DFT results

Sn$_{2}$PbSi (space group R3m, #160) by DFT-PBE => bulk modulus B 38 GPa
Ga$_{8}$TeSe$_{7}$ (space group P3m1, #156) by PBE+D3(BJ) => unit-cell parameter a 3.819 Å, unit-cell parameter c 32.02 Å, D$_{calc}$ 5.083 g/cm³, average distance from each atom to its closest neighbor 2.480 Å, shortest Te–neighbor distance in the first coordination shell 2.612 Å, distance from tellurium to the furthest atom in its first coordination sphere 2.612 Å